Calculated properties

[r2SCAN+rVV10] Ce1 P2 Rb3 S8 (P2_1): energy of formation = -1.27 eV/atom
[r²SCAN] Ga4 Sc4 Y5 (I4/m): energy of formation = -0.48 eV/atom
[r2SCAN+rVV10] Bi2 In1 K3 (Ibam): energy of formation = -0.48 eV/atom
[r²SCAN] Ag1 In1 (P-6m2): energy of formation = 0.01 eV/atom
[r²SCAN] Cu1 Mo1 Pt4 (C2/m): energy of formation = -0.22 eV/atom
[r2SCAN+rVV10] As1 Cl1 S5 (P1): energy of formation = -0.18 eV/atom
[r2SCAN+rVV10] Br6 Fr2 Rb1 Sc1 (Fm-3m): energy of formation = -2.01 eV/atom
[r²SCAN] Ce1 Mg2 P2 (P-3m1): energy of formation = -1.11 eV/atom
[r²SCAN] Pd3 Pt4 V1 (C2/m): energy of formation = -0.29 eV/atom
[r²SCAN] Cu1 Sr8 Zn2 (P-1): energy of formation = -0.01 eV/atom
[r²SCAN] Ga1 O2 Rb1 (I-42d): energy of formation = -2.01 eV/atom
[r2SCAN+rVV10] Ba1 F1 Te2 Y1 (P4/mmm): energy of formation = -2.56 eV/atom
[r2SCAN+rVV10] Rb3 Te8 Y3 Zr1 (R-3m): energy of formation = -1.51 eV/atom
[r²SCAN] Cs1 Ge1 (P-43n): energy of formation = -0.32 eV/atom
[r²SCAN] ordered MgIn0.8Al0.2 (P4/mmm): energy of formation = -0.06 eV/atom
[r²SCAN] Al1 Rh4 Sc2 Zn1 (P4/mmm): energy of formation = -1.00 eV/atom
[r2SCAN+rVV10] Ba2 Ga1 Te5 Zr1 (Cmc2_1): energy of formation = -1.32 eV/atom
[r2SCAN+rVV10] C8H17NO2 (P21): energy of formation = -0.33 eV/atom
[r²SCAN] Ti6Mn5Pt (Immm): energy of formation = -0.31 eV/atom
[r²SCAN] Mg2BiH (Pnma): energy of formation = -0.27 eV/atom
[r²SCAN] Mn1 Np1 S6 Sr2 (P2_1/c): energy of formation = -1.74 eV/atom
[r2SCAN+U] Br1 Cl2 Pu1 (Cc): energy of formation = -2.25 eV/atom
[r2SCAN+rVV10] Au1 Br2 Tl1 (C2/m): energy of formation = -0.48 eV/atom
[r²SCAN] La4 O9 Sr3 (R3): energy of formation = -3.31 eV/atom